formula; system; theory; remark; Al 2p3/2 relative binding energy (substrate line set to zero) [eV]; ΔBE_initial(Al 2p3/2) vs. substrate peak [eV]; final-state (screening) contribution to the Al 2p3/2 binding energy shift from the substrate line [eV]
clean (0001) face of Al₂O₃ in the alpha phase; "surface Al atom (bonded to 3 O, and to Cl of the adsorbate; 0.2 Å above the adsorbate-free surface's top heavy atom; one of 3 alike) beside reacted SiHCl3 (split into Cl2HSi (on Al and O) and Cl (on Al)), coverage 0.73 × 10¹⁴ cm⁻²"; r²SCAN ΔSCF on r²SCAN+rVV10 geometries; "its lab check passed, but had no case like this; other products may be lower"; 0.27; -0.03; 0.30